Relaxed structures from a DFT study of Y on Al's site at the perfect basal screw dislocation in AlN (P63mc)

They can include metastable forms and reference structures, such as a clean host or a free molecule. Learned potentials proposed many of the starting structures, and made any amorphous part.

The defect in the perfect supercell (Al287N288Y, charge -2), relaxed in r2SCAN:
576
Lattice="16.144 -14.9349 0 16.144 14.9349 0 0 0 12.4276" pbc="T T T"
N 17.939 -12.82 0
Al 14.349 -12.462 0
N 14.35 -10.559 0
N 19.76 -10.514 0
Al 12.555 -9.972 0
Al 17.938 -9.989 0
N 12.555 -8.072 0
N 17.938 -8.075 0
N 23.319 -8.071 0
Al 8.971 -7.486 0
Al 14.346 -7.475 0
Al 19.73 -7.486 0
N 8.974 -5.586 0
N 14.35 -5.578 0
N 19.731 -5.584 0
N 25.111 -5.585 0
Al 7.18 -4.999 0
Al 12.557 -4.993 0
Al 17.938 -4.996 0
Al 23.318 -4.993 0
N 7.183 -3.099 0
N 12.559 -3.094 0
N 17.937 -3.095 0
N 23.315 -3.094 0
N 28.689 -3.098 0
Al 3.669 -2.554 -0.001
Al 8.978 -2.507 0
Al 14.353 -2.506 0
Al 19.73 -2.506 0
Al 25.108 -2.506 0
N 3.875 -0.701 0.001
N 8.991 -0.608 0
N 14.355 -0.606 0
N 19.73 -0.606 0
N 25.105 -0.607 0
N 30.493 -0.609 0.001
Al 7.2 -0.023 0
Al 12.563 -0.017 0
Al 17.938 -0.017 0
Al 23.313 -0.017 0
Al 28.691 -0.02 0
N 7.182 1.881 0
N 12.56 1.883 0
N 17.937 1.883 0
N 23.315 1.883 0
N 28.697 1.882 0
Al 3.618 2.536 0
Al 8.975 2.471 0
Al 14.353 2.473 0
Al 19.73 2.472 0
Al 25.109 2.472 0
N 8.972 4.371 0
N 14.352 4.373 0
N 19.731 4.372 0
N 25.112 4.371 0
Al 7.179 4.964 0
Al 12.556 4.958 0
Al 17.938 4.963 0
Al 23.319 4.958 0
N 12.553 6.856 0
N 17.938 6.863 0
N 23.322 6.856 0
Al 14.346 7.441 0
Al 8.969 7.451 0
Al 19.729 7.457 0
N 14.34 9.335 0
N 19.729 9.365 0
Al 12.55 9.936 0
Al 17.938 9.974 0
N 17.94 11.923 0
Al 14.341 12.418 0
N 17.042 9.364 1.55
N 15.243 -13.051 1.558
Al 17.026 -12.4 1.576
N 11.658 -10.562 1.553
N 17.026 -10.514 1.577
Al 15.234 -9.954 1.558
Al 20.639 -9.954 1.561
N 9.866 -8.075 1.554
N 15.24 -8.059 1.554
N 20.633 -8.059 1.559
Al 11.659 -7.484 1.554
Al 17.041 -7.486 1.552
Al 22.426 -7.478 1.554
N 6.289 -5.595 1.554
N 11.662 -5.584 1.554
N 17.041 -5.583 1.554
N 22.423 -5.58 1.554
Al 9.869 -4.996 1.554
Al 15.248 -4.994 1.554
Al 20.628 -4.994 1.553
Al 26.006 -4.996 1.554
N 4.51 -3.127 1.577
N 9.872 -3.097 1.554
N 15.249 -3.094 1.554
N 20.626 -3.094 1.553
N 26.002 -3.097 1.554
Al 6.299 -2.511 1.563
Al 11.665 -2.505 1.554
Al 17.042 -2.506 1.553
Al 22.419 -2.506 1.553
Al 27.795 -2.509 1.555
N 6.347 -0.612 1.581
N 11.67 -0.606 1.555
N 17.042 -0.606 1.553
N 22.418 -0.606 1.553
N 27.792 -0.607 1.554
Al 4.569 -0.024 1.576
Al 9.878 -0.018 1.556
Al 15.25 -0.017 1.553
Al 20.625 -0.017 1.553
Al 26 -0.017 1.553
Al 31.329 -0.024 1.606
N 4.493 1.883 1.552
N 9.871 1.883 1.554
N 15.249 1.883 1.553
N 20.626 1.883 1.553
N 26.005 1.883 1.553
Al 6.29 2.475 1.556
Al 11.664 2.471 1.554
Al 17.041 2.472 1.553
Al 22.419 2.472 1.553
Al 27.799 2.473 1.553
N 6.285 4.375 1.556
N 11.661 4.37 1.554
N 17.041 4.372 1.553
N 22.421 4.372 1.554
Al 9.868 4.961 1.554
Al 15.249 4.961 1.554
Al 20.628 4.962 1.552
Al 26.008 4.961 1.553
N 9.865 6.86 1.553
N 15.249 6.862 1.554
N 20.629 6.862 1.551
Al 11.658 7.448 1.554
Al 22.427 7.444 1.553
Al 17.042 7.456 1.551
N 11.655 9.347 1.554
Al 15.231 9.921 1.555
Al 20.639 9.921 1.565
N 15.213 11.808 1.559
Al 17.001 12.38 1.617
N 0.754 -0.7 1.787
N 17.934 -13.051 3.107
Al 14.341 -12.459 3.112
N 14.344 -10.559 3.11
N 19.731 -10.559 3.105
Al 12.551 -9.972 3.109
Al 17.94 -9.953 3.118
N 12.555 -8.072 3.108
N 17.941 -8.059 3.112
N 23.32 -8.072 3.108
Al 8.97 -7.487 3.107
Al 14.347 -7.478 3.109
Al 19.734 -7.474 3.11
N 8.975 -5.588 3.108
N 14.351 -5.58 3.109
N 19.732 -5.577 3.108
N 25.11 -5.585 3.107
Al 7.182 -5.001 3.109
Al 12.557 -4.994 3.108
Al 17.937 -4.994 3.107
Al 23.317 -4.994 3.108
N 7.19 -3.103 3.115
N 12.56 -3.095 3.107
N 17.937 -3.094 3.106
N 23.314 -3.095 3.107
N 28.684 -3.103 3.111
Al 3.591 -2.517 3.109
Al 8.981 -2.508 3.111
Al 14.353 -2.505 3.107
Al 19.73 -2.506 3.106
Al 25.107 -2.507 3.107
N 3.587 -0.608 3.099
N 8.995 -0.608 3.116
N 14.355 -0.606 3.107
N 19.73 -0.606 3.106
N 25.104 -0.607 3.106
N 30.434 -0.612 3.142
Al 7.209 -0.014 3.125
Al 12.563 -0.017 3.108
Al 17.938 -0.017 3.106
Al 23.313 -0.017 3.106
Al 28.665 -0.014 3.12
N 7.185 1.886 3.112
N 12.56 1.883 3.107
N 17.938 1.883 3.106
N 23.315 1.883 3.106
N 28.689 1.886 3.109
Al 3.588 2.472 3.104
Al 8.977 2.475 3.109
Al 14.353 2.472 3.106
Al 19.73 2.473 3.106
Al 25.108 2.472 3.106
N 8.973 4.373 3.108
N 14.351 4.371 3.106
N 19.731 4.373 3.106
N 25.111 4.371 3.107
Al 7.18 4.963 3.109
Al 12.557 4.959 3.107
Al 17.937 4.961 3.106
Al 23.318 4.959 3.107
N 12.554 6.857 3.107
N 17.936 6.861 3.105
N 23.321 6.857 3.108
Al 14.348 7.444 3.11
Al 19.734 7.441 3.109
Al 8.969 7.45 3.107
N 14.343 9.34 3.113
N 19.736 9.335 3.113
Al 12.55 9.934 3.109
Al 17.944 9.92 3.118
N 17.949 11.807 3.132
Al 14.33 12.424 3.115
Al 1.775 -0.023 3.174
N 15.244 -13.054 4.661
Al 17.037 -12.457 4.664
N 11.655 -10.561 4.662
N 17.039 -10.558 4.663
Al 15.245 -9.97 4.662
Al 20.63 -9.971 4.66
N 9.866 -8.075 4.661
N 15.247 -8.07 4.66
N 20.629 -8.071 4.661
Al 11.659 -7.484 4.661
Al 17.04 -7.477 4.663
Al 22.422 -7.483 4.661
N 6.282 -5.589 4.662
N 11.663 -5.585 4.661
N 17.04 -5.579 4.662
N 22.42 -5.584 4.66
Al 9.87 -4.997 4.662
Al 15.248 -4.992 4.661
Al 20.628 -4.992 4.661
Al 26.005 -4.997 4.661
N 4.492 -3.098 4.663
N 9.875 -3.098 4.663
N 15.249 -3.093 4.66
N 20.626 -3.093 4.66
N 25.999 -3.098 4.662
Al 6.286 -2.509 4.661
Al 11.666 -2.506 4.662
Al 17.042 -2.505 4.66
Al 22.418 -2.505 4.66
Al 27.791 -2.508 4.663
N 0.886 -0.613 4.706
N 6.287 -0.607 4.662
N 11.671 -0.607 4.663
N 17.043 -0.605 4.66
N 22.416 -0.606 4.66
N 27.777 -0.609 4.669
Al 4.491 -0.019 4.66
Al 9.881 -0.016 4.666
Al 15.251 -0.017 4.66
Al 20.625 -0.017 4.659
Al 25.992 -0.017 4.664
Al 31.378 -0.024 4.669
N 4.487 1.882 4.659
N 9.873 1.884 4.662
N 15.249 1.883 4.66
N 20.626 1.883 4.659
N 26.001 1.883 4.661
Al 6.281 2.474 4.661
Al 11.665 2.472 4.661
Al 17.042 2.471 4.66
Al 22.419 2.471 4.66
Al 27.795 2.475 4.663
N 6.279 4.374 4.661
N 11.662 4.371 4.661
N 17.042 4.371 4.66
N 22.422 4.37 4.66
Al 9.868 4.961 4.662
Al 15.247 4.957 4.661
Al 20.628 4.957 4.661
Al 26.006 4.962 4.661
N 9.865 6.86 4.661
N 15.245 6.855 4.662
N 20.63 6.855 4.662
Al 11.658 7.448 4.661
Al 17.038 7.442 4.662
Al 22.423 7.447 4.661
N 11.654 9.346 4.662
N 17.036 9.338 4.664
Al 15.245 9.934 4.661
Al 20.632 9.936 4.663
N 15.243 11.835 4.661
Al 17.04 12.423 4.671
N 17.941 -13.045 6.214
Al 14.345 -12.464 6.214
N 14.347 -10.563 6.214
N 19.733 -10.56 6.214
Al 12.554 -9.973 6.214
Al 17.938 -9.97 6.214
N 12.557 -8.073 6.214
N 17.938 -8.069 6.214
N 23.319 -8.073 6.214
Al 8.969 -7.486 6.214
Al 14.35 -7.482 6.214
Al 19.732 -7.482 6.214
N 8.972 -5.587 6.214
N 14.352 -5.583 6.214
N 19.731 -5.582 6.214
N 25.108 -5.586 6.214
Al 7.179 -4.997 6.214
Al 12.559 -4.995 6.214
Al 17.938 -4.991 6.214
Al 23.316 -4.995 6.214
N 7.183 -3.098 6.214
N 12.563 -3.096 6.214
N 17.938 -3.092 6.214
N 23.312 -3.096 6.214
N 28.692 -3.099 6.214
Al 3.589 -2.511 6.214
Al 8.976 -2.508 6.214
Al 14.354 -2.505 6.214
Al 19.73 -2.504 6.214
Al 25.103 -2.507 6.214
N 3.593 -0.607 6.214
N 8.978 -0.606 6.214
N 14.357 -0.605 6.214
N 19.73 -0.605 6.214
N 25.096 -0.608 6.214
N 30.474 -0.61 6.214
Al 1.799 -0.011 6.214
Al 7.183 -0.017 6.214
Al 12.566 -0.016 6.214
Al 17.938 -0.017 6.214
Al 23.308 -0.017 6.214
Al 28.684 -0.019 6.214
N 7.179 1.883 6.214
N 12.561 1.883 6.214
N 17.937 1.883 6.214
N 23.313 1.883 6.214
N 28.693 1.883 6.214
Al 3.591 2.474 6.214
Al 8.973 2.473 6.214
Al 14.354 2.471 6.214
Al 19.731 2.47 6.214
Al 25.105 2.473 6.214
N 8.97 4.372 6.214
N 14.351 4.369 6.214
N 19.732 4.368 6.214
N 25.11 4.372 6.214
Al 7.176 4.962 6.214
Al 12.558 4.96 6.214
Al 17.939 4.957 6.214
Al 23.317 4.96 6.214
N 12.556 6.859 6.214
N 17.939 6.854 6.214
N 23.32 6.859 6.214
Al 8.968 7.45 6.214
Al 14.349 7.447 6.214
Al 19.733 7.445 6.214
N 14.346 9.347 6.214
N 19.733 9.344 6.214
Al 12.552 9.937 6.214
Al 17.938 9.93 6.214
N 17.942 11.826 6.214
Al 14.342 12.426 6.214
N 0.886 -0.613 7.722
N 15.244 -13.054 7.767
Al 17.037 -12.457 7.764
N 11.655 -10.561 7.766
N 17.039 -10.558 7.765
Al 15.245 -9.97 7.766
Al 20.63 -9.971 7.768
N 9.866 -8.075 7.766
N 15.247 -8.07 7.767
N 20.629 -8.071 7.766
Al 11.659 -7.484 7.767
Al 17.04 -7.477 7.765
Al 22.422 -7.483 7.767
N 6.282 -5.589 7.766
N 11.663 -5.585 7.767
N 17.04 -5.579 7.766
N 22.42 -5.584 7.768
Al 9.87 -4.997 7.766
Al 15.248 -4.992 7.767
Al 20.628 -4.992 7.767
Al 26.005 -4.997 7.766
N 4.492 -3.098 7.764
N 9.875 -3.098 7.764
N 15.249 -3.093 7.767
N 20.626 -3.093 7.767
N 25.999 -3.098 7.766
Al 6.286 -2.509 7.766
Al 11.666 -2.506 7.766
Al 17.042 -2.505 7.768
Al 22.418 -2.505 7.768
Al 27.791 -2.508 7.764
N 6.287 -0.607 7.766
N 11.671 -0.607 7.765
N 17.043 -0.605 7.768
N 22.416 -0.606 7.768
N 27.777 -0.609 7.759
Al 4.491 -0.019 7.768
Al 9.881 -0.016 7.762
Al 15.251 -0.017 7.768
Al 20.625 -0.017 7.768
Al 25.992 -0.016 7.764
Al 31.378 -0.024 7.758
N 4.487 1.882 7.769
N 9.873 1.884 7.765
N 15.249 1.883 7.768
N 20.625 1.883 7.768
N 26.001 1.884 7.766
Al 6.281 2.474 7.767
Al 11.665 2.472 7.766
Al 17.042 2.471 7.768
Al 22.419 2.471 7.768
Al 27.795 2.475 7.765
N 6.279 4.374 7.767
N 11.662 4.371 7.767
N 17.042 4.371 7.768
N 22.421 4.37 7.768
Al 9.868 4.961 7.766
Al 15.247 4.957 7.767
Al 20.628 4.957 7.767
Al 26.006 4.962 7.767
N 9.865 6.86 7.767
N 15.245 6.855 7.766
N 20.63 6.855 7.766
Al 11.658 7.448 7.767
Al 17.038 7.442 7.765
Al 22.423 7.447 7.767
N 11.654 9.346 7.766
N 17.036 9.337 7.763
Al 15.245 9.934 7.767
Al 20.632 9.936 7.765
N 15.243 11.835 7.767
Al 17.039 12.423 7.756
N 17.934 -13.051 9.321
Al 14.341 -12.459 9.316
N 14.344 -10.559 9.318
N 19.731 -10.559 9.323
Al 12.551 -9.972 9.319
Al 17.94 -9.953 9.31
N 12.555 -8.072 9.32
N 17.941 -8.059 9.315
N 23.32 -8.072 9.32
Al 8.97 -7.486 9.32
Al 14.347 -7.478 9.319
Al 19.734 -7.474 9.318
N 8.975 -5.588 9.32
N 14.351 -5.58 9.319
N 19.732 -5.577 9.32
N 25.11 -5.585 9.321
Al 7.182 -5.001 9.318
Al 12.557 -4.994 9.32
Al 17.937 -4.994 9.321
Al 23.317 -4.994 9.32
N 7.19 -3.103 9.313
N 12.56 -3.095 9.32
N 17.937 -3.094 9.321
N 23.314 -3.095 9.32
N 28.684 -3.103 9.316
Al 3.591 -2.517 9.319
Al 8.981 -2.508 9.317
Al 14.353 -2.505 9.321
Al 19.73 -2.506 9.321
Al 25.107 -2.507 9.32
N 3.587 -0.608 9.33
N 8.995 -0.608 9.312
N 14.355 -0.606 9.321
N 19.73 -0.606 9.322
N 25.104 -0.607 9.322
N 30.434 -0.612 9.286
Al 1.775 -0.024 9.254
Al 7.209 -0.014 9.303
Al 12.563 -0.017 9.32
Al 17.938 -0.017 9.322
Al 23.313 -0.017 9.322
Al 28.664 -0.014 9.308
N 7.185 1.886 9.316
N 12.56 1.883 9.32
N 17.938 1.883 9.321
N 23.315 1.883 9.321
N 28.689 1.886 9.318
Al 3.588 2.472 9.324
Al 8.977 2.475 9.319
Al 14.353 2.472 9.321
Al 19.73 2.473 9.322
Al 25.108 2.472 9.321
N 8.973 4.373 9.32
N 14.352 4.371 9.322
N 19.731 4.373 9.322
N 25.111 4.371 9.321
Al 7.18 4.963 9.319
Al 12.557 4.959 9.321
Al 17.937 4.961 9.322
Al 23.318 4.959 9.32
N 12.554 6.857 9.32
N 17.936 6.861 9.323
N 23.321 6.857 9.319
Al 14.348 7.444 9.318
Al 19.734 7.441 9.318
Al 8.969 7.45 9.32
N 14.343 9.34 9.315
N 19.736 9.335 9.315
Al 12.55 9.934 9.319
Al 17.944 9.92 9.309
N 17.949 11.807 9.295
Al 14.33 12.424 9.313
N 16.897 14.234 10.64
N 4.511 -3.127 10.85
N 6.347 -0.612 10.847
Al 31.328 -0.024 10.822
Al 17.001 12.38 10.81
N 15.243 -13.052 10.87
Al 17.026 -12.399 10.852
N 11.658 -10.562 10.875
N 17.026 -10.514 10.851
Al 15.234 -9.954 10.87
Al 20.639 -9.954 10.867
N 9.866 -8.075 10.874
N 15.24 -8.059 10.874
N 20.633 -8.059 10.868
Al 11.659 -7.484 10.874
Al 17.041 -7.486 10.876
Al 22.426 -7.478 10.873
N 6.289 -5.595 10.874
N 11.662 -5.584 10.874
N 17.041 -5.583 10.874
N 22.423 -5.58 10.874
Al 9.869 -4.996 10.874
Al 15.248 -4.994 10.874
Al 20.628 -4.994 10.875
Al 26.006 -4.996 10.874
N 9.872 -3.097 10.873
N 15.249 -3.094 10.874
N 20.626 -3.094 10.874
N 26.002 -3.097 10.874
Al 6.299 -2.511 10.865
Al 11.665 -2.505 10.874
Al 17.042 -2.506 10.875
Al 22.419 -2.506 10.874
Al 27.795 -2.509 10.873
N 11.67 -0.606 10.873
N 17.042 -0.606 10.875
N 22.418 -0.606 10.875
N 27.792 -0.607 10.874
Al 4.568 -0.024 10.852
Al 9.878 -0.018 10.872
Al 15.25 -0.017 10.875
Al 20.625 -0.017 10.875
Al 26 -0.017 10.875
N 4.493 1.883 10.876
N 9.871 1.882 10.873
N 15.249 1.883 10.874
N 20.626 1.883 10.874
N 26.005 1.883 10.874
Al 6.29 2.475 10.872
Al 11.664 2.471 10.874
Al 17.041 2.472 10.875
Al 22.419 2.472 10.874
Al 27.799 2.473 10.875
N 6.285 4.375 10.872
N 11.661 4.37 10.874
N 17.041 4.372 10.875
N 22.421 4.372 10.874
Al 9.868 4.961 10.874
Al 15.249 4.961 10.874
Al 20.628 4.962 10.876
Al 26.008 4.961 10.874
N 9.865 6.86 10.874
N 15.249 6.862 10.873
N 20.629 6.862 10.877
Al 11.658 7.448 10.874
Al 22.427 7.444 10.874
Al 17.042 7.456 10.877
N 11.655 9.347 10.874
N 17.042 9.364 10.879
Al 15.231 9.921 10.873
Al 20.64 9.921 10.863
N 15.213 11.808 10.869
Y 1.8 -0.09 12.426
